surface reaction HCOOH(ads) → HCOO(ads) + H(ads) on Cp-covered Rh(211) (1.7 Cp nm⁻²), slab cell with a surface area of 1.78 nm²
functional: harmonic transition-state theory on rev-vdW-DF2
remark: this method missed its lab check on clean surfaces' barriers; the search may have missed a lower arrangement of the layer
base-10 logarithm of the forward reaction rate constant in s⁻¹ at 200 °C: 11.7
base-10 logarithm of the forward reaction rate constant in s⁻¹ at 300 °C: 12.0
base-10 logarithm of the forward reaction rate constant in s⁻¹ at 400 °C: 12.1
log10 of the reverse rate coefficient in s⁻¹ per surface site at 300 °C, for unit coverages of the reacting species: 3.1

SiH4* decomposition to SiH3* and H* on the (10-15) face of ruthenium carrying 1.8 acetylacetonate groups per square nanometer, 1.69 nm² cell, acac: acetylacetonate
functional: harmonic transition-state theory on optB88-vdW//rev-vdW-DF2
remark: the same calculation in rev-vdW-DF2 missed its lab check on clean surfaces' barriers; an adsorbed state may be short-lived; it may split as it lands
base-10 logarithm of the forward reaction rate constant in s⁻¹ at 200 °C: 12.9
base-10 logarithm of the forward reaction rate constant in s⁻¹ at 300 °C: 12.9
base-10 logarithm of the forward reaction rate constant in s⁻¹ at 400 °C: 12.9

the reaction Ir(EtCp)(CO)2* → Ir(cyclo[C(CHCH3)CHCHCHCH])(CO)2* + H* on Ir(111) precovered with 5.6 NH per nm², 1.61 nm² cell
functional: harmonic transition-state theory on r²SCAN+rVV10//rev-vdW-DF2
remark: the same calculation in rev-vdW-DF2 missed its lab check on clean surfaces' barriers; the layer rearranges into a higher form than its reference, and a lower one may exist; an adsorbate's ring lies on the surface, and has nearly left its metal; the layer has a lower arrangement that the search missed; the search may have missed a lower arrangement of the layer; may be too fast, as any rise to the separated fragments isn't counted
base-10 logarithm of the forward reaction rate constant in s⁻¹ at 200 °C: 6.7
base-10 logarithm of the forward reaction rate constant in s⁻¹ at 300 °C: 7.8
base-10 logarithm of the forward reaction rate constant in s⁻¹ at 400 °C: 8.6

reaction MoO2(acac)2* → MoO(acac)2* + O* on Mo(110) precovered with 9.1 CO per nm², 1.75 nm² cell, acac: acetylacetonate
functional: harmonic transition-state theory on r²SCAN+rVV10//rev-vdW-DF2
remark: the same calculation in rev-vdW-DF2 missed its lab check on clean surfaces' barriers; the barrier may be too high, as the path starts above the reactants' lowest state; may be too fast, as any rise to the separated fragments isn't counted
base-10 logarithm of the forward reaction rate constant in s⁻¹ at 200 °C: 4.5
base-10 logarithm of the forward reaction rate constant in s⁻¹ at 300 °C: 5.8
base-10 logarithm of the forward reaction rate constant in s⁻¹ at 400 °C: 6.7
log₁₀ of the reaction probability per gas-surface collision at 300 °C, without blocking by the layer: 0.0